{"formula": "(10-12) Y5Si3C surface", "sg": "P63/mcm, No. 193", "xc": "r2SCAN", "surface energy [J/m2]": 1.08}
{"formula": "(10-1) Zr6C5 surface", "sg": "C2/m, No. 12", "xc": "r2SCAN", "work function [eV]": 3.40}
{"formula": "AlGeTe", "sg": "R-3m, No. 166", "xc": "r2SCAN", "bulk modulus [GPa]": 23}
{"formula": "AgAlTeS", "sg": "I212121, No. 24", "xc": "TASK", "calculated excess of the least direct gap over the band gap in TASK [eV]": 0.20}